{"formula": "SmSeF", "sg": "P4/nmm", "case": "on the lattice of SmSF", "xc": "HSE06", "largest atomic spin magnetic moment [Bohr magnetons]": 4.943}
{"formula": "Al4AsSb3", "sg": "Pc", "xc": "AM05", "remark": "doubtful: it includes the strain energy of another functional's geometry", "ΔE relative to the I-42m configuration [meV per atom]": 3.537}